Simulation summary

* alpha-GeSe [Pnma], two-dimensional structure, thickness 1 layer: LDA (remark: doubtful) cleavage energy 0.41 J/m²
* beta-GaS [P63/mmc], two-dimensional structure, layer count 2: PBE+D3(BJ) cleavage energy 0.29 J/m²
* orthorhombic ordered Sn0.5Ge0.5Se [Pmc21], two-dimensional structure, layer count 3: rev-vdW-DF2 cleavage energy 0.56 J/m²
* monoclinic HfZr2TaS8 [P2], two-dimensional structure, thickness 1 layer: PBE+D3(BJ) cleavage energy 0.45 J/m²
* hexagonal BN [P-6m2], two-dimensional structure, layer count 3: rVV10 cleavage energy 0.46 J/m²
* tetragonal FeTe [P4/nmm], sheet, 4 layers: PBE+D3(BJ) cleavage energy 0.61 J/m²
* GaSe [P-6m2], sheet, 1 layer: SevenNet-l3i5+D3(BJ) (machine-learned potential) cleavage energy 0.31 J/m²
* tetragonal Pt3Te2 [I4/mmm], two-dimensional structure, thickness 1 layer: PBE+D3(BJ) cleavage energy 0.75 J/m²
* monoclinic TiVS4 [P2/m], two-dimensional structure, thickness 1 layer: PBE+D3(BJ) cleavage energy 0.58 J/m²
* NbW3S8 [Cm], sheet, 2 layers: PBE+D3(BJ) cleavage energy 0.63 J/m²
* I-Cu2WS4 [I-42m], two-dimensional structure, thickness 1 layer: PBE+D3(BJ) cleavage energy 0.41 J/m²
* rhombohedral SnBi2Se2Te2 [R3m], two-dimensional structure, layer count 2: rev-vdW-DF2 cleavage energy 0.55 J/m²